[DFT-PBEsol] Bi2Br2GeZr, 2D slab: work function = 4.27 eV
[PBE+U] Ag2CoCrF7 in Imma: magnetic moment = 0.55 μB per atom
[DFT-PBE] Fe6Si4V in R-3m: formation energy = -0.36 eV per atom
[DFT (r2SCAN)] ordered MgS0.5Se0.5 in Ima2: volume = 24.3 Å³ per atom
[EAM (force field)] Co6NiPt in P-6m2, -0.8% [0001] uniaxial strain: volume = 11.3 Å³ per atom
[RPBE] Ag5Ge2 in R-3m: density of states within about 0.2 eV of the Fermi level = 0.313 states/eV per atom
[LDA+U] α-FeO4S in Cmcm, -2.4% [100] uniaxial strain: calculated band gap = 3.83 eV
[DFT-PBEsol] O5Pb3Ti in I4/mcm: formation energy = -1.69 eV per atom